Calculated properties

crystal	symmetry	system	functional	remark	⁶⁷Zn HFC tensor eigenvalue of least magnitude [MHz]	principal component of A(⁶⁷Zn) with the second-largest absolute value [MHz]	⁶⁷Zn HFC tensor eigenvalue of greatest magnitude [MHz]
wurtzite ZnO	P63mc	K on Zn's site, charge 0, spin 1/2, about Cs symmetry, nucleus: Zn with 4 O at 1.93 to 2.04 Å, 2.04 Å from the atom with the most spin, mean of 2 alike	HSE06 hybrid DFT	the isotropic part lacks core polarization	-13.9	-15.8	-18.0